DFT results

compound; method; remark; ΔE (surface-bond-breaking vs lowest-energy intact configuration) [eV]
4-atom Mg cluster on H-passivated Si(111) with one H per surface Si atom; r²SCAN+rVV10; "this method missed its lab check; reactions weren't searched for, so a lower one may exist"; -0.51
In_3 adsorbed on F-covered α-cristobalite SiO₂(101) (4.9 F/nm²); r²SCAN+rVV10; "this method missed its lab check; reactions weren't searched for, so a lower one may exist"; -0.28
a 3-atom Au cluster on TiN(111), with a full layer of O in the places of the next N; r²SCAN+rVV10; "an idealized termination; this method missed its lab check; reactions weren't searched for, so a lower one may exist"; -0.33